Simulation summary

GaLaNPd (No. 129)
functional: r2SCAN meta-GGA
unscreened Drude plasma frequency ħω_p: 4.31 eV
lowest principal unscreened plasma frequency: 3.83 eV
lowest plasmon energy: 10.41 eV
solar absorptance of an opaque sample: 57 %
visible light transmittance of a 10 nm film: 57 %
energy width ΔE of the hyperbolic window: 0.00 eV

Bi5Sr2Zn (No. 107)
functional: r2SCAN+rVV10
unscreened Drude plasma frequency ħω_p: 5.28 eV
lowest principal unscreened plasma frequency: 4.12 eV
lowest plasmon energy: 12.41 eV
Q_LSP (−ε′/ε″) at 633 nm: 1.1
solar absorptance of an opaque sample: 27 %
visible light transmittance of a 10 nm film: 32 %

BaGe2Pt (No. 63)
functional: r2SCAN meta-GGA
unscreened Drude plasma frequency ħω_p: 3.97 eV
lowest principal unscreened plasma frequency: 2.34 eV
lowest plasmon energy: 12.12 eV
solar absorptance of an opaque sample: 50 %
visible light transmittance of a 10 nm film: 36 %
energy width ΔE of the hyperbolic window: 0.00 eV

Ga4Mg2Zn5 (No. 71)
functional: r2SCAN meta-GGA
unscreened Drude plasma frequency ħω_p: 5.12 eV
lowest plasmon energy: 13.00 eV
Q_LSP (−ε′/ε″) at 633 nm: 0.57
solar absorptance of an opaque sample: 24 %
visible light transmittance of a 10 nm film: 9 %
energy width ΔE of the hyperbolic window: 0.00 eV

VFePt2 (P4/mmm)
functional: r2SCAN meta-GGA
unscreened Drude plasma frequency ħω_p: 4.79 eV
lowest principal unscreened plasma frequency: 2.67 eV
Q_LSP (−ε′/ε″) at 633 nm: 0.01
solar absorptance of an opaque sample: 36 %
visible light transmittance of a 10 nm film: 13 %
energy width ΔE of the hyperbolic window: 0.00 eV

AuIrNb2 (No. 123)
functional: r2SCAN meta-GGA
unscreened Drude plasma frequency ħω_p: 6.08 eV
lowest principal unscreened plasma frequency: 4.24 eV
lowest plasmon energy: 12.86 eV
Q_LSP (−ε′/ε″) at 633 nm: 0.11
solar absorptance of an opaque sample: 36 %
visible light transmittance of a 10 nm film: 18 %

Ag3Al6Ga2 (No. 166)
functional: r2SCAN meta-GGA
unscreened Drude plasma frequency ħω_p: 7.30 eV
lowest principal unscreened plasma frequency: 5.70 eV
lowest plasmon energy: 13.76 eV
Q_LSP (−ε′/ε″) at 633 nm: 1.5
solar absorptance of an opaque sample: 14 %
visible light transmittance of a 10 nm film: 10 %

Cu2Sb2Sr (No. 129)
functional: r2SCAN meta-GGA
unscreened Drude plasma frequency ħω_p: 4.71 eV
lowest principal unscreened plasma frequency: 2.50 eV
lowest plasmon energy: 13.47 eV
solar absorptance of an opaque sample: 49 %
visible light transmittance of a 10 nm film: 34 %
energy width ΔE of the hyperbolic window: 0.53 eV

B4Ir5Y2 (No. 69)
functional: r2SCAN meta-GGA
unscreened Drude plasma frequency ħω_p: 3.15 eV
lowest principal unscreened plasma frequency: 2.70 eV
lowest plasmon energy: 17.38 eV
solar absorptance of an opaque sample: 50 %
visible light transmittance of a 10 nm film: 22 %
energy width ΔE of the hyperbolic window: 0.13 eV

Ge2InSe3Y6 (No. 12)
functional: r2SCAN+rVV10
unscreened Drude plasma frequency ħω_p: 2.08 eV
lowest principal unscreened plasma frequency: 1.60 eV
lowest plasmon energy: 15.39 eV
solar absorptance of an opaque sample: 57 %
visible light transmittance of a 10 nm film: 42 %
energy width ΔE of the hyperbolic window: 0.00 eV

Sc4MgIr2Cu (R-3m)
functional: r2SCAN meta-GGA
unscreened Drude plasma frequency ħω_p: 3.63 eV
lowest principal unscreened plasma frequency: 3.39 eV
lowest plasmon energy: 13.50 eV
solar absorptance of an opaque sample: 49 %
visible light transmittance of a 10 nm film: 38 %
energy width ΔE of the hyperbolic window: 0.00 eV

Hf4InS8 (No. 166)
functional: r2SCAN+rVV10
unscreened Drude plasma frequency ħω_p: 2.12 eV
lowest principal unscreened plasma frequency: 0.52 eV
lowest plasmon energy: 1.00 eV
width of the transparency window above the plasmon: 0.97 eV
solar absorptance of an opaque sample: 72 %
visible light transmittance of a 10 nm film: 70 %